DFT results

hexagonal TiW2AlC2 (P6_3/mmc, hexagonal) was studied in r2SCAN, where its (ρλ)_max (worst transport axis) equals 28.6 ×10⁻¹⁶ Ω m².

Within r2SCAN, hexagonal MgIn5 (P-6m2, hexagonal) is found to have a (ρλ)_max (worst transport axis) of 9.63 ×10⁻¹⁶ Ω m².

Within r2SCAN, orthorhombic CaPd6In5 (Cmmm, orthorhombic) is found to have a (ρλ)_max (worst transport axis) of 13.5 ×10⁻¹⁶ Ω m².

tetragonal Ni6Pd2Pt (P4_2/mnm, tetragonal) was studied in r2SCAN, where its (ρλ)_max (worst transport axis) equals 9.78 ×10⁻¹⁶ Ω m² and its charge-current spin polarization Pj equals 57 %.

Within r2SCAN, monoclinic LaMn10Si2 (C2, monoclinic) is found to have a (ρλ)_max (worst transport axis) of 45.0 ×10⁻¹⁶ Ω m².

orthorhombic MgPtAl2 (Cmcm, orthorhombic) was studied in r2SCAN, where its (ρλ)_max (worst transport axis) equals 21.0 ×10⁻¹⁶ Ω m².

Y3Pd4Sn4 (Immm) was studied in r2SCAN, where its (ρλ)_max (worst transport axis) equals 62.9 ×10⁻¹⁶ Ω m².

monoclinic La6Se5 (C2/m, monoclinic) was studied in r2SCAN+rVV10, where its (ρλ)_max (worst transport axis) equals 38.2 ×10⁻¹⁶ Ω m².

Within r2SCAN, orthorhombic Co2Pd4As3 (Amm2, orthorhombic) is found to have a (ρλ)_max (worst transport axis) of 39.2 ×10⁻¹⁶ Ω m².

Within r2SCAN, tetragonal SrAgSi3 (I4mm, tetragonal) is found to have a (ρλ)_max (worst transport axis) of 54.1 ×10⁻¹⁶ Ω m².

tetragonal CaPd4Pt2 (I4/mmm, tetragonal) was studied in r2SCAN, where its (ρλ)_max (worst transport axis) equals 10.4 ×10⁻¹⁶ Ω m².

Within r2SCAN, orthorhombic Sr2AuZn (Amm2, orthorhombic) is found to have a (ρλ)_max (worst transport axis) of 31.1 ×10⁻¹⁶ Ω m².